Calculated properties

(0001)-oriented Nb3Pt2Ti4 surface [P-3m1, #164], d_slab = 8.4 Å
functional: DFT (r2SCAN)
near-Fermi-level density of states (DOS, window half-width ≈ 0.2 eV): 1.666 states/eV per atom

As4Ge2Sn [P-42m, #111], point defect Pb(Sn), 1 in every 4 substituted
functional: PET-OMAD-S (machine-learned potential)
substitutional energy: 0.6 eV

Mo3NbSe6Te2 [P3m1, #156], neutral point defect Mo(Se) (site 4 of 6), vs. pure elements, 36 atoms/cell
functional: PET-OMat-S (machine-learned potential)
remark: doubtful: it includes the strain energy of another functional's geometry
ΔEf: 3.7 eV

F8Ge2Sn [C2/m, #12], point defect S(F) (site 3 of 3), 1 in every 24 substituted
functional: rVV10
remark: doubtful: the cell isn't fully relaxed
total magnetization of the cell: 1 μ_B
largest on-site spin moment: 0.287 μ_B

SrAg2GaGe [I4mm], (100) surface, 9.0 Å film
functional: PBEsol+D3(BJ)
WF: 3.6 eV

rock-salt GdP
functional: hybrid DFT (HSE06)
magnetic moment per atom: 3.5 Bohr magnetons per atom

AlSiTe [R-3m, #166]
functional: HISS+SOC
calculated Eg (direct): 2.218 eV
hole effective mass (harmonic mean over directions): 0.319 m_e

Rb2Sb2SSe3 [P1], Bi substituting for Se (site 2 of 3), 1 in 12
functional: r²SCAN0
total magnetization of the cell: 1 μ_B
largest on-site spin moment: 0.398 μ_B

Li2PbS2Se [Cmc2_1, #36]
functional: hybrid DFT (HSE06)
volumetric mass density: 4.166 g/cm^3
mean NN distance: 2.466 Å
lattice parameter along the a axis: 12.30 Å
unit-cell edge length b: 7.054 Å
unit-cell parameter c: 6.694 Å
mean Pb–neighbor distance (4 nearest neighbors): 2.559 Å

AlLuNb2O8 [P1, #1], point defect Ta(Nb) (6-fold site), 1 in every 6 substituted
functional: DFT (r2SCAN)
substitutional energy: -0.6 eV

FeAl3Si2 [Pbcn], Ga substituting for Al (10-fold site), 1 in 12
functional: DFT (r2SCAN)
lattice parameter along the a axis: 6.025 Å
unit-cell edge length b: 6.034 Å
unit-cell parameter c: 9.401 Å
avg. dopant–NN distance (10 neighbors): 2.620 Å
volume change per atom: 0.155 %

Ag2BeGeO4 [I-4, #82], point defect Mg(Ag) (site 2 of 2), 1 in every 8 substituted
functional: DFT (r2SCAN)
lattice parameter along the a axis: 4.916 Å
unit-cell parameter c: 7.721 Å
avg. dopant–NN distance (4 neighbors): 2.151 Å
volume change per atom: -1.210 %